With DFT (PBEsol), we obtain for CO4Ti [Cmmm, orthorhombic] a formation energy from the elements of -1.1 eV per atom. With DFT (r2SCAN), we obtain for Hg2PbSeTe2 [Imm2, orthorhombic] a formation energy from the elements of -0.2 eV per atom. With MACE-MPA-0 (machine-learned potential), we obtain for Al3CuNiRu [P3m1, trigonal] a formation energy from the elements of -0.5 eV per atom. With DFT (PBE), we obtain for CdMg5O6 [Cm, monoclinic] (remark: doubtful: it includes the strain energy of another functional's geometry) a formation energy from the elements of -2.3 eV per atom. Calculations on Hf2Ti2CN3 [R3m] with DFT (r2SCAN) yield a formation energy from the elements of -1.8 eV per atom. With DFT (PBEsol), we obtain for Ni2In-type BaH2 a formation energy from the elements of -0.5 eV per atom. Experimentally, BaH2 (Pnma) has a formation enthalpy of -178.7 kJ/mol, or -0.6174 eV/atom (single crystal, 298 K). Calculations on BiLiO3 [C2/c, monoclinic] with MACE-MPA-0 (machine-learned potential) yield a formation energy from the elements of -1.3 eV per atom. With DFT (PBE), we obtain for CdIn4As4O [R3m] a formation energy from the elements of -0.3 eV per atom.